Simulation summary

1. a-InGaZnO₄ cooled at a rate of 270 × 10¹² K/s, O atom (neighbours Ga at 2.07 Å (which has 5 O), In at 2.16 Å (6 O), In at 2.16 Å (6 O), In at 2.19 Å (4 O); 2.85 Å from the defect) at an O vacancy (charge +1; the missing O was bonded to 1 In and 2 Zn; nearest metals Zn at 1.7 Å, In at 1.9 Å, Zn at 2.3 Å, In at 3.3 Å and Zn at 3.3 Å): LAK on r2SCAN geometries (remark: not checked against measurements; a learned potential made the glass; it may ionize in a larger cell; this form is never the stable one in HSE06) ¹⁷O a_iso -60.8 MHz, ¹⁷O HFC tensor principal value of least magnitude -52.2 MHz, ¹⁷O hyperfine tensor eigenvalue of second-largest magnitude -52.6 MHz, ¹⁷O hyperfine principal value (largest in magnitude) -77.7 MHz